chalcopyrite CdSnP2 [I-42d], (110) surface, sites: 1
functional: the study of adsorption in the RPA (on RPBE's orbitals and r2SCAN+rVV10's structures)
adsorption energy of NH₃ in the random phase approximation: -1.12 eV